- Ca₄Sn₃Te₇ (space group I4/mmm, #139): HSE06 with spin-orbit coupling calculated band-gap energy 0.58 eV
- Li₂CuP (space group P6₃/mmc, #194), (0001)-oriented surface: RPBE (remark: on (0001), O next to Li, H to Li and P) RPBE energy barrier for dissociative chemisorption of H₂O(g) 0.16 eV, dissociation barrier of adsorbed H₂O (RPBE) 0.57 eV, transition-state energy E_TS for dissociative adsorption of H₂O with the RPBE functional 0.16 eV